Ca-La-Fe compound CaLa₃Fe in Pm-3m, no. 221 by r2SCAN → electrons per atom (filled shells, La 5d) 2.4, band centre from the Fermi level (filled shells, La 5d) -1.27 eV, electrons per atom (filled shells, La 4f) 0.1, band centre from the Fermi level (filled shells, La 4f) -0.98 eV, electrons per atom (filled shells, Fe 3d) 6.9, band centre from the Fermi level (filled shells, Fe 3d) -1.67 eV